crystal	symmetry	system	method	remark	result
Ti2SiO2	I-4m2	-	r2SCAN+rVV10	-	mean atomic volume 15.7 Å^3/atom
ordered In0.25Al0.5Ga0.25As0.75Sb0.25	P1	P1 chemical order, 54% hetero-pairs	PBEsol	doubtful: it relaxed to a cell whose proportions differ from the given one's by over 8%	E − E(Cm order, 54% unlike pairs) -4.915 meV/atom
Cd2Zn2S3Se	P3m1	-	GW (G₀W₀@PBE)	-	calculated direct band gap 1.906 eV
ordered W0.5Mo0.5O3	P2_1	-	LDA	-	calculated direct band gap 1.348 eV